Rh2Si (Pnma, no. 62), random substitution of rhodium by silicon, 6.2 defects per 100 lattice sites, i.e. 9% of the Rh sublattice by DFT-PBEsol (remark: the perfect host distorts too) → atomic RMSD from ideal lattice sites 0.23 Å, largest principal strain against the perfect crystal at equal volume (in any cell, uncertain by up to 2 points) 2.5 %
TiSi2 (titanium disilicide) (Fddd, no. 70), random substitution of silicon by phosphorus, 6.2 defects per 100 lattice sites, i.e. 9% of the Si sublattice by DFT-PBEsol → atomic RMSD from ideal lattice sites 0.04 Å, largest principal strain against the perfect crystal at equal volume (in any cell, uncertain by up to 2 points) 0.2 %